{"formula": "antipolar orthorhombic (Pbca) HfO₂ with Al on 6.25% of cation sites, compensating vacancies on 1.56% and uncompensated vacancies on 1.56% of O sites", "case": "stress-free, one quasi-random Hf30Al2O62 cell", "xc": "r²SCAN+rVV10", "cell volume divided by the number of cation sites [Å³]": 32.36}
{"formula": "monoclinic (P21/c) HfO₂ with Nb on 6.25% of cation sites and N on 3.12% of anion sites", "case": "stress-free, one quasi-random Hf30Nb2O62N2 cell", "xc": "r²SCAN+rVV10", "remark": "not checked against measurements", "average high-frequency dielectric constant ε∞": 4.80}
{"formula": "a-In-Ga-O (cation ratio In:Ga = 1:5)", "case": "O atom (bonded to 3 Ga; 2.73 Å from the defect) at interstitial H (charge +1; as a hydroxyl; nearest metals Ga at 2.3 Å, Ga at 2.6 Å, Ga at 2.6 Å, Ga at 2.7 Å and Ga at 2.9 Å)", "xc": "HSE06 on r²SCAN geometries", "remark": "such values missed their lab check; a learned potential made the glass", "¹⁷O quadrupolar coupling constant C_Q [MHz]": 5.81}
{"formula": "otherwise H-passivated (110) surface of Si", "case": "band of the Si-H stretch of SiH bonded to Ge and two Si (one mode per cell) at the reacting site before the step SiH4(g) → SiH3* + H* (at two bonded surface atoms (bare Ge and bare Ge)), 1.3 nm² cell", "xc": "rev-vdW-DF2", "remark": "not checked against measurements", "out-of-plane IR intensity per cell [km/mol]": 10}
{"formula": "Zr(NMe2)4 adsorbed on a free sheet of graphene", "case": "coverage 0.77 per nm², intact", "xc": "r²SCAN+rVV10", "Bader net charge on the adsorbed molecule or its fragments [e]": 0.01, "change in work function on adsorption (ΔΦ) [eV]": -0.08}
{"formula": "a-Si₃N₄ with 4.3 NH₂/nm² and 4.3 NH/nm²", "case": "ZrCl4 adsorbed, 1.16 nm² cell", "xc": "transition-state theory on ωB97M-V//r²SCAN+rVV10", "remark": "not checked against measurements; one patch of a glass that a learned potential made; the slab has a lower form", "activation energy of non-dissociative desorption at 250 °C (Arrhenius) [eV]": 2.17, "base-10 logarithm of the rate constant for desorption of the intact molecule in s⁻¹ at 150 °C": -8.1, "base-10 logarithm of the rate constant for desorption of the intact molecule in s⁻¹ at 250 °C": -3.1, "base-10 logarithm of the rate constant for desorption of the intact molecule in s⁻¹ at 350 °C": 0.2, "base-10 logarithm of the rate constant for desorption of the intact molecule in s⁻¹ at 450 °C": 2.6}
{"formula": "the reaction CH3O* → CH3* + O* on Ir(211)", "xc": "rev-vdW-DF2", "remark": "this method missed its lab check", "activation energy from the adsorbed reactant [eV]": 1.45}
{"formula": "gas-phase dissociation CF3NF2⁻ (much stretched) → NF2CF2 + F⁻", "case": "parent molecule: pentafluoromethylamine", "xc": "ωB97M-V//ωB97X-D3(BJ)", "remark": "not checked against measurements", "dissociation energy D_0 [eV]": 3.74}
{"formula": "C54-titanium disilicide", "case": "H diffusing interstitially, path: the lowest for long-range travel along one line", "xc": "PBEsol", "remark": "a rival form or path lies close; not checked against measurements", "pressure derivative of the migration barrier, dE_m/dP [Å³]": 0.9, "rate of change of the diffusion barrier with equibiaxial tensile strain in the (001) plane [meV/%]": -33, "strain derivative of the migration barrier for uniaxial stress along [100] (tensile strain positive) [meV/%]": -28}
{"formula": "freestanding HfO₂ membrane with (101) faces and 6 cation layers, derived from the tetragonal P42/nmc polymorph", "case": "indexed on a 3.6 × 3.6 × 5.2 Å cell, bare, doped with 1 La for Hf and 1 F for O per 45 Å² cell, dopants in the middle layers", "xc": "one-shot HSE06 on r²SCAN+rVV10 orbitals and geometries", "remark": "not checked against measurements; the doped film is only metastable; the k-mesh can miss a band edge", "ionization energy (IE) on the side with the higher vacuum energy [eV]": 8.06, "IP (surface with the lower vacuum level) [eV]": 7.77, "electron affinity referenced to the higher of the slab's two vacuum levels [eV]": 2.33, "depth of the conduction band minimum below the lower of the two surface vacuum levels [eV]": 2.04, "computed energy band gap (counting any surface states) [eV]": 5.74}
{"formula": "Ag (silver)", "sg": "Fm-3m", "case": "{100}-microfaceted close-packed step (A step) on the (111) surface, unreconstructed, one layer high, from the vicinal (557) surface with terraces 14.1 Å wide", "xc": "r²SCAN+rVV10 on rescaled PBEsol geometries", "remark": "this method missed its lab check; not converged with the slab's thickness or the k-mesh", "step formation energy E_step per unit cell along the step [meV]": 262, "step formation energy β per unit length [meV/Å]": 90.7}
{"formula": "Ge (germanium)", "sg": "Fd-3m", "case": "germanium interstitial at the 30° Shockley partial, Burgers vector 1/6⟨112⟩, line along ⟨110⟩, glide plane (111), core structure: glide set, with its core atoms paired along the line, one defect per 16.1 Å of line", "xc": "HSE06 on r²SCAN geometries", "remark": "the same calculation in r2SCAN missed its lab check in Si; an electronic state is unsure", "dislocation binding energy of the defect with charge 0, positive if attractive [eV]": 1.63}